Calculated properties

orthorhombic Pca2₁ ZrO₂, +3% biaxial strain relative to the polar phase's (001) plane, lowest-energy orientation for this phase
functional: r2SCAN+rVV10
average AIM (Bader) charge of Zr: 2.69 e
average AIM (Bader) charge of O: -1.35 e